DFT results

o-HfO₂ in #29, F-for-O substitution, global-minimum configuration found for each charge state
functional: DD-r²SCAN
remark: not checked against measurements
relaxation volume for q = +1, EF at the VBM: 0.3 Å³
relaxation volume at charge +1, Fermi level at the bottom of the conduction band: 2.1 Å³
slope of defect formation energy vs. (001) biaxial tensile strain, charge state +1, Fermi level at VBM: -4 meV/%
strain derivative of the defect formation energy under uniaxial tension along [100], charge state +1, Fermi level at the VBM: -21 meV/%

HF adsorbed on the (101̄0) face of β-Si₃N₄ carrying 4.5 × 10¹⁴ cm⁻² NH₂ and 4.5 × 10¹⁴ cm⁻² NH, non-dissociative adsorption, θ = 0.76 nm⁻²
functional: r²SCAN+rVV10
remark: not checked against measurements
E_slab+ads − E_slab − E_ads,free: -0.87 eV

single Ru adatom on W(110) with Mg in a quarter of its top layer
functional: transition-state theory on r²SCAN+rVV10
remark: not checked against measurements; the added element's arrangement is assumed
hop frequency per pathway in the easiest direction at 25 °C: 1.3e-23 s⁻¹
hop frequency per pathway in the easiest direction at 100 °C: 1.7e-16 s⁻¹
hop frequency per pathway in the easiest direction at 250 °C: 2.3e-08 s⁻¹
hop frequency per pathway in the easiest direction at 400 °C: 0.00073 s⁻¹

an isolated pair of neutral I and Au atoms, lowest electronic state found, head-on collision, by centre-of-mass energy
functional: scalar-relativistic PBE0
remark: not checked against measurements
r_min at 1000 eV: 0.774 Å
r_min at 3000 eV: 0.569 Å

ZrN in #225, self-supporting film (orientation (100), thickness 0.46 nm), [001] transport, 2 ML slab, 300 K
functional: DFT-r2SCAN
remark: not checked against measurements
ballistic conductance per unit width at E − EF = -0.2 eV: 6.41 G₀/nm
ballistic conductance per unit width at E − EF = -0.1 eV: 7.04 G₀/nm
ballistic conductance per unit width at E − EF = +0.1 eV: 7.68 G₀/nm
ballistic conductance per unit width at E − EF = +0.2 eV: 8.06 G₀/nm

(Sc, Mo) co-doped monoclinic ZrO₂ (P21/c) with 6.25% Sc and 3.12% Mo on the cation sites, zero external stress, random alloy modelled by one Zr₂₉Sc₂MoO₆₄ SQS
functional: DFT-r2SCAN
remark: not checked against measurements
tr(ε∞)/3: 4.95

LiTaO₃ in #161, structure type LiNbO₃, compressive load ∥ [0001], other σij = 0
functional: DFT-r2SCAN
remark: past the first instability in r2SCAN
ΔV/V0 at a compressive strain of 26%: -16.7 %
ΔV/V0 at a compressive strain of 28%: -19.3 %
ΔV/V0 at a compressive strain of 28.5%: -20.1 %
ΔV/V0 at a compressive strain of 29%: -20.7 %
ΔV/V0 at a compressive strain of 29.5%: -21.4 %
ΔV/V0 at a compressive strain of 30%: -21.9 %

cleavage of the Hf–O bond by aqueous H₂PO₄⁻ in the Hf(OH)₃-OHf(OH)₃ cluster model of HfO₂, plus 3 explicit H2O, etchant conc. 1 M, route beginning with attachment of the incoming group to the metal
functional: PBE0-D3(BJ)/SMD//B3LYP-D4
remark: this method missed its lab check; includes the metal's uptake of water; the metal may hold too few waters; forms with a further bridge, which can be much lower, were left out
free energy of the product complex with respect to the isolated reactants at 25 °C: -58.1 kJ mol⁻¹

InGaZnO4 in P2/m, Pt on Ga's site, with its cations ordered, net spin 1 μB at charge +2 and 0 μB at charge +1
functional: HISS
remark: this method missed its lab check
E(+2/+1) - E_VBM: 0.74 eV
E_CBM - E(+2/+1): 3.30 eV

gaseous CH2SH, name: sulfanylmethyl radical
functional: ωB97M-V//ωB97X-D3(BJ)
C 2p AO contribution to the excess-electron MO (optimized anion): 79 %
H 1s AO contribution to the excess-electron MO (optimized anion): 10 %
C 2s AO contribution to the excess-electron MO (optimized anion): 6 %
√⟨r²⟩ of the excess-electron orbital at the anion's equilibrium structure: 1.6 Å

aqueous half-reaction [SeO4]²⁻ + 2 H⁺ + 2 e⁻ ⇌ [SeO3]²⁻ + H2O
functional: ωB97M-V/C-PCM//B3LYP-D4 with no outer waters
remark: the same calculation in ωB97M-V/SMD missed its lab check
standard redox potential (vs. SHE): 0.52 V

4H-SiC, Al-for-Si substitution, 4H polytype, charge 0, spin 1/2, on the hexagonal site of Si, about C1 symmetry, nucleus: C with 4 Si at 1.89 to 1.90 Å, 6.07 Å from the atom with the most spin
functional: DD-PBE0 on HSE06 geometries
remark: the cell is far too small for this state; sensitive to the k-mesh
net spin within the atom's Voronoi cell: 0.043 electrons

pair of neutral Ca and Hg atoms in vacuum, head-on impact, CM-frame energies, lowest electronic state obtained
functional: scalar-relativistic LDA
remark: not checked against measurements
r_min at 1 eV: 2.382 Å
r_min at 3 eV: 2.105 Å
r_min at 10 eV: 1.745 Å
r_min at 30 eV: 1.432 Å
r_min at 100 eV: 1.123 Å
r_min at 300 eV: 0.871 Å

wurtzite GaN in #186, pair made of H at an interstitial site and a Li-for-Ga substitution, charge -1, C3v symmetry, local vibrational mode: the 5th highest of 6, 2-fold degenerate, in a phonon gap
functional: DFT-r2SCAN
KE(defect Li)/KE(mode): 0.20
kinetic energy distribution (KED) fraction for the most strongly contributing of 3 N atoms located 1.92 Å from the defect Li: 0.13
fractional contribution to the mode's kinetic energy from the 2nd largest contributor of 3 nitrogen atoms 1.92 Å from the defect's lithium: 0.12
proportion of the vibrational mode's kinetic energy carried by an N neighbour 1.92 Å away from the Li of the defect (3rd greatest share of 3 such neighbours): 0.12
kinetic energy fraction of the mode localised on the largest contributor of the 3 Ga neighbours at 2.65 Å from the defect Li: 0.05
kinetic energy fraction of the mode localized on the 2nd largest contributor of the 3 Ga neighbors at 2.65 Å from the defect Li: 0.05

H⁻ + BH(CO)⁺ ion-pair channel of gas-phase BH₂(CO) under electron impact
functional: B2GP-PLYP-D3(BJ)//ωB97X-D3(BJ)
remark: not checked against measurements
thermochemical reaction threshold ΔE(0 K): 12.43 eV

Si(100)-(2×1), with one Br on each dimer atom, etch step (*Si)2SiBr2 + Br2(g) → (*Si)SiBr3 + *SiBr (Br2 breaking the Si-Si back bond; once the site has reacted with 1 Br2), 1.18 nm² cell
functional: HSE06-D3(BJ)//r²SCAN+rVV10
remark: not checked against measurements; includes the strain of a crowded layer; one ligand starts as a bridge to another atom; other bonds change too
reaction energy relative to the separated reactants: -0.63 eV